Simulation summary

When O interstitial near the SiO2/Si3N4 interface (depth of 0.5 Å in amorphous Si3N4 from interface 1, 2 Si neighbor(s) in charge state +1, 2 Si neighbor(s) in charge state -2) is calculated with DFT-r2SCAN (remark: one site in one model; the glass itself may hold the carrier; the defect moves or rebonds away from this site; its depth differs with its charge; the same calculation in HSE06 missed its lab check), the thermodynamic charge-state transition energy (0/-1) measured from the valence band top of amorphous Si3N4 is 0.70 eV.